With r2SCAN+rVV10, we obtain for NH3 on m-HfO2(-111) bearing 2.3 singly coordinated OH, 2.3 bridging OH and 2.3 molecular H2O per nm² (molecular adsorption, coverage 0.76 nm⁻²) a shortest bond from adsorbate N to surface Hf of 2.37 Å and a largest change in N-H bond length on adsorption of 0.005 Å.